According to r2SCAN, BaCu2Ge3O9·H2O [Cmcm] has a bulk modulus of 96 GPa.